LiCaCo4Si4 [P4/mmm] by r²SCAN => heat of formation -0.40 eV atom⁻¹
RbZn2AsTe [P3m1] by HSE => heat of formation -0.62 eV atom⁻¹
Li4Pt4BeB [P4/m] by r²SCAN => heat of formation -0.65 eV atom⁻¹
KAsS2 [Cc] by r²SCAN+rVV10 => heat of formation -0.74 eV atom⁻¹
CaLuSe2 [R-3m] by r²SCAN => heat of formation -2.04 eV atom⁻¹
ScPdAu3 [Cm] by r²SCAN => heat of formation -0.64 eV atom⁻¹
Li5AsO5 [C2/m] by r²SCAN => heat of formation -1.96 eV atom⁻¹
SrCaZr2O6 [Pmn21] by r²SCAN => heat of formation -3.58 eV atom⁻¹